| formula | system | theory | remark | q_Bader(Ti) [e] | summed ligand Bader charge [e] | distance the Ti atom is displaced outwards [angstrom] | shortest titanium–surface bond length [angstrom] | number of bonds anchoring the titanium atom to the surface that remain |
|---|---|---|---|---|---|---|---|---|
| bare rutile-phase TiO₂(110) slab | top Ti atom (originally bonded to 5 O) carrying 1 acac (the surface has 1 H on its O atoms), surface unit cell of 1.15 nm² | r²SCAN+rVV10 | sensitive to the slab's thickness | 2.38 | -0.53 | 0.24 | 1.93 | 5 |